First-principles data

| crystal | case | functional | remark | result |
|---|---|---|---|---|
| clean Ru(0001) | reaction HfCp(NMe2)3 → C11H22HfN3* + H* (by C-H scission; HfCp(NMe2)3 = (cyclopentadienyl)tris(dimethylamido)hafnium) at a full inhibitor layer of ethanethiol (bound by EtSH → C2H5S* + ½ H2; 6.3 per nm²), lateral cell area: 1.57 nm² | rev-vdW-DF2//r²SCAN+rVV10 | not checked against measurements; a product has no bond to the surface, and might desorb | energy change of reaction from isolated reactants to adsorbed products 0.83 eV |
| clean Mo(110) | reaction MeSH → CH3S* + H* (by C-H scission; MeSH = methanethiol), lateral cell area: 1.12 nm² | r²SCAN+rVV10 | not checked against measurements | reaction energy to the adsorbed products relative to the separated reactants (annealed surface) -2.32 eV |